First-principles data

crystal  symmetry  system  method  result  observed
Ta2C  I4/mcm  -  HSE06 hybrid DFT  calculated E_gap 0.00 eV  Ta2C (hexagonal L'3 type, P63/mmc): band gap = 0 eV (a metal, no gap)
Pb₃ZnSSe₃  Cm  cell parameters taken from Pb₃CdSSe₃  MACE-MPA-0 (machine-learned potential)  bulk modulus B 23 GPa  -
Ti₂S₂SeTe  Pm  -  rVV10  average volume per atom 22.9 Å³ per atom  -
rhenium(VI) fluoride (ReF₆)  R-3  pressurized to 4 GPa  rev-vdW-DF2  magnetic moment per atom 0.14 Bohr magnetons per atom  -